formula, system, method, remark, result
amorphous ternary oxide containing indium and gallium in a mole ratio of 1 to 5, "Ga atom (with a share of the trapped electrons; neighbours O at 1.87, 1.88 and 1.91 Å; nearest metal Ga at 2.38 Å; 4.16 Å from the defect) at interstitial H (charge -1; as a hydroxyl; nearest metals Ga at 2.6 Å, Ga at 2.6 Å, Ga at 2.8 Å, Ga at 2.8 Å and In at 3.0 Å)", r²SCAN ΔSCF, "not checked against measurements; a learned potential made the glass; the structure isn't a minimum in HSE06; metals trap two of the electrons, and in HSE06 such forms are almost never as stable as charge +1; includes a lasting rearrangement of the glass; without the cell's charged background, about 0.2 eV higher per unit of positive charge", "EB(Ga 2p) − ⟨EB(Ga 2p, defect-free film)⟩ -0.43 eV"
GaN(1-100)–SiO2 interface structure, Ga atom (bonded to 3 N at 1.99 to 2.02 Å; 0.0 Å from the defect's centre; 0.6 Å into the GaN from the interface) at a Ga dangling bond (backed by three N) (charge 0; spin moment 1 μB; 0.6 Å into the GaN from the interface) in a stack, r²SCAN ΔSCF on HSE06 geometries, atoms' shifts narrowly missed their lab check; one small model of the interface; the mean of any spin-split line, ΔEB(Ga 2p) with respect to the mean EB inside the GaN without the defect -0.23 eV